First-principles data

Calculations on a surface O atom (bonded to Ga and In, and to Cl of the adsorbate; 0.1 Å above the adsorbate-free surface's top heavy atom) beside reacted ClF3 (split into ClF2 (on In and O) and F (on Zn)) on bare, unpassivated amorphous InGaZnO₄ (0.86 nm⁻² coverage) with r2SCAN+rVV10 (remark: one small patch, and a learned potential made the glass; other products may be lower) yield a bond length O-Ga of 1.99 Å, a bond length O-In of 2.34 Å and a bond length O-Cl (to the adsorbate) of 1.60 Å.